Compound & Theory & Remark & Energy of the S = 1/2 state relative to the S = 3/2 state [kJ/mol] \\
\hline
gaseous Ir(NH2)F5 & PBE0-D3(BJ)//ωB97X-D3(BJ) & the doublet is spin-contaminated, so the true gap may be twice this; strong spin-orbit coupling is left out & 16.3 \\